First-principles data

Crystal & Case & Theory & Distance from the Ti atom to its nearest neighbour, F (charge +2) [Å] & Distance from the Ti atom to its nearest neighbour, F (charge +1) [Å] & Distance from the Ti atom to its nearest neighbour, F (charge 0) [Å] \\
\hline
cubic CaF$_{2}$ & Ti in an interstitial position & DD-RSH-CAM & 2.18 & 2.27 & 2.33 \\